First-principles data

According to PBEsol, Cr₃NbZr₂N₆ (chromium niobium zirconium nitride) in P3m1, #156 has a ρ_calc of 7.192 g cm⁻³, an average nearest-neighbor distance of 2.115 Å, an a of 3.084 Å, a unit cell dimension c of 14.45 Å and a mean distance d_avg of the 6 nearest atoms from the Zr site of 2.232 Å. At the PBEsol level, Hf₅Te₄ (hafnium telluride) in I4/m, #87 ((001) in-plane biaxial strain of +1%) shows an electronic density of states near the Fermi level (within about 0.2 eV) of 0.492 states/eV per atom, a strain energy per atom of 1.234 meV atom⁻¹ and an average in-plane stress (tensile positive) of 0.928 GPa. At the DD-r2SCANH level, C₈H₁₂N₄ in P1̄, #2 (at 1 gigapascals) shows a calculated VBM–CBM gap of 7.10 eV. According to r2SCAN+SOC, La5Ag4Sn in P4/mmm (+2.25% shear strain between [110] and [001]) has an electronic density of states near the Fermi level (within about 0.2 eV) of 0.894 states/eV per atom. At the LDA+SOC level, UCd₂O₅ (uranium cadmium oxide) in C2/c, #15 ((001) in-plane biaxial strain of +3%) shows a calculated VBM–CBM gap of 1.68 eV. According to SG4, Ni₂Cu₂In₅Bi intermetallic in P3m1, #156 has an electronic density of states near the Fermi level (within about 0.2 eV) of 0.395 states/eV per atom. According to HSE06, K₂SiBr₆ in I4/m, #87 has a reflectivity R(λ = 589 nm) of 8.730 %, a real refractive index (589 nm) of 1.839, a k at 589 nm of 0.000, a real refractive index (193 nm) of 2.396 and a k at 193 nm of 0.132. At the MS1 level, Zr₅Al₂C₃ (zirconium aluminum carbide) in R3̄m, #166 shows an electronic density of states near the Fermi level (within about 0.2 eV) of 0.275 states/eV per atom. According to HSE06, Al₆Si₅ (aluminum silicide) in R3̄c, #167 (uniaxial strain ∥ [0001]: +2%, transverse dimensions constant) has a calculated VBM–CBM gap of 0.91 eV. According to PBEsol, SrMnZnAs (strontium manganese zinc arsenide) in P4/nmm, #129 has a magnetization M of 0.42 μB/atom. According to PBEsol, Ba₂ScMoO₆ (barium scandium molybdenum oxide) in Fm3̄m, #225 has an average volume per atom of 13.4 A^3/atom. At the HSE06 level, Mg6SnO8 in Fm-3m shows an average volume per atom of 10.3 A^3/atom.